First-principles data

Crystal, Symmetry, Theory, Remark, Mean electron mass [electron masses]
K2SrZn2SeS3, Cm, PBEsol, -, 0.26
SrSiV2O8, P-3, HISS, doubtful, 3.34
SnSiO4, P6_3mc, MS2, -, 0.49
Hf2ZrTiSe8, C2/m, r2SCAN+D3(BJ), doubtful, 0.53